First-principles data

We ran DD-r2SCAN on the Sb-Te pair (SbSi–TeSi) in Si-I (net spin moment: 0 μB for charge +1, 1 μB for charge 0) (remark: it has rearranged away from the named sites; depends on the cell's size; from an extrapolated curve; such barriers missed their lab check, and real ones can be far lower) and found that its classical electron capture barrier at charge +1 from the configuration coordinate diagram is 0.12 eV.
We ran r2SCAN+rVV10 on rescaled rev-vdW-DF2 geometries on a single Nb-for-Mo substitution 2.4 Å deep in the Si-terminated (10-11) slab of hexagonal MoSi2 (remark: the same calculation in rev-vdW-DF2 missed its lab check on pure metals) and found that its Nb_Mo defect formation energy with chemical potentials from solid Nb and solid Mo is 0.03 eV and its solute segregation energy (zero at the corresponding site 4.6 Å deep, negative where this site is more stable) is 0.20 eV.
When a Zn atom (bonded to 5 O; 2.70 Å from the defect) at an O vacancy holding one H (charge +1; as H on metal; the missing O was bonded to 2 In, 1 Ga and 1 Zn; nearest metals Ga at 1.7 Å, In at 2.2 Å, In at 2.3 Å, Zn at 2.7 Å and Ga at 3.2 Å) in a-InGaZnO (In:Ga:Zn = 3:1:1) is calculated with r²SCAN (remark: such values missed their lab check; a learned potential made the glass; includes a lasting rearrangement of the glass), the ⁶⁷Zn quadrupolar coupling constant C_Q is -25.6 MHz and the asymmetry ηQ of the quadrupole coupling tensor is 0.45.
When Re on the Al site (ReAl) in alpha-Al2O3 (R-3c) (charge -1, spin 1/2, about C1 symmetry, nucleus: Re with 6 O at 2.08 to 2.13 Å, part of the defect and with the most spin) is calculated with DD-PBE0 on HSE06 geometries, the site spin magnetisation (Voronoi-cell integration) is 0.784 electrons.
We ran r2SCAN+rVV10 on the reaction F(g) → F(surface) on GaAs(110) slab, initially bare, with F surface coverage of 1.5 atoms per square nanometre (in-plane supercell area: 1.35 nm2) (remark: this method missed its lab check on metals; a rebuilt layer, which a real surface needn't reach) and found that its coverage-averaged reaction energy, 0 → this coverage is -4.12 eV.
We ran one-shot HSE06 on r2SCAN+rVV10 orbitals and geometries on a free film of non-polar orthorhombic (Pbcn) Hf0.5Zr0.5O2 (water chemical potential of -1.0 eV referenced to the isolated H2O molecule at 0 K, from bulk and surface energies alone) (remark: the same calculation in r2SCAN+rVV10 missed its lab check; rough under about 2 nm) and found that its thickness below which it is more stable than the monoclinic (P21/c) phase (at that phase's density) is 0.70 nm.
We ran PBE0-D3(BJ)//ωB97X-D3(BJ) on the product complex of the gas-phase ligand exchange Ir(cod)Cp + Al(CH3)3 → Ir(CH3)(cod) + Al(CH3)2Cp (singlet; cod: 1,5-cyclooctadiene) (remark: not checked against measurements) and found that its enthalpy relative to the separated reactants at 298 K is 3.8 kJ mol⁻¹.
We ran r2SCAN + harmonic transition-state theory on a near-interface Ga dangling bond backed by three N, SiO2 on the polar faces of Al0.25Ga0.75N (0.6 Å into the Al0.25Ga0.75N from interface 1, the metal face, (0001), of Al0.25Ga0.75N against SiO2, total charge 0, reaction: among the atoms of Ga-H + NH3, a step that breaks Ga-H, Ga-O and N-H and forms Al-N, Al-H, Ga-O and H-H) (remark: one path at one site in one model; a more direct path may be much lower; the H2 is bound to the site; only H's modes are counted; no tunnelling; not checked against measurements) and found that its factor by which the forward reaction is faster with hydrogen than with deuterium at 125 °C is 2.9, its factor by which the forward reaction is faster with hydrogen than with deuterium at 400 °C is 1.9, its kinetic isotope effect on the reverse rate constant, kH/kD, at 125 °C is 1.5 and its kinetic isotope effect on the reverse rate constant, kH/kD, at 400 °C is 1.5.
When Hf(HCl)CpNCl2 adsorbed on Hf/N-terminated HfN(100) is calculated with rev-vdW-DF2 (remark: this method missed its lab check; an adsorbate's ring lies on the surface, and has nearly left its metal; some starts fell apart, so it may be short-lived), the formation energy (reference states: Hf(s), CH4(g), HCl(g), NH3(g), H2(g)) is -1.92 eV.
When the reaction H2* + Cl* → HCl* + H* on Ru/Si-terminated CsCl-type RuSi(110) precovered with 8.2 Cl per nm² (periodic surface cell of 0.97 square nanometres) is calculated with harmonic transition-state theory on r2SCAN+rVV10//rev-vdW-DF2 (remark: the same calculation in rev-vdW-DF2 missed its lab check on clean surfaces' barriers; the surface itself rearranges; the layer rearranges into a lower form than its reference; the layer has a lower arrangement that the search missed; the layer rearranges into a higher form than its reference, and a lower one may exist; the search may have missed a lower arrangement of the layer), the log10(k_rev/s⁻¹) at 300 °C, per site at unit coverages is 1.8.
When Sc-substituted polar orthorhombic HfO2 with Sc on 6.25% of cation sites and 1.56% of the O sites vacant to compensate it ((001)-oriented film at 0% epitaxial strain, biaxial, one Hf30Sc2O63 special quasirandom structure, uniform switching through the t-phase) is calculated with PBEsol (remark: the same calculation in r2SCAN+rVV10 missed its lab check; real films switch at far lower fields), the intrinsic Ec from the steepest slope of the path (forward) is 15.2 MV/cm and the Ec,int from the path's maximum slope, backward direction is 14.5 MV/cm.
When an ordered monolayer of the phosphonic acid C4H11O3P (R-PO(OH)2 → RPO3H* + H*, R = butyl, H* on a surface anion) on bare rutile TiO2(110) is calculated with optB88-vdW on rev-vdW-DF2 geometries (remark: not checked against measurements; sensitive to the slab's thickness; a small difference, which magnifies errors; at one density or more, not every molecule is bonded to the surface; at one density or more, protons moved, so the layer isn't quite the equation's product), the energy change per molecule added on taking the packing density from 3.49 to 5.23 per nm² (negative if energy is released) is -1.5 eV.